largely disordered PbTa/a-ZrO2, with 7 interfacial O atoms per nm² / r²SCAN (remark: a learned potential made the glass; this method failed its lab check) / effective work function (EWF): 4.217 eV
Zr3La on amorphous SiO2 / r²SCAN (remark: a learned potential made the glass) / effective work function (EWF): 3.294 eV / separated-electrode WF: 2.644 eV / unrelaxed work of separation: 2.295 J m-2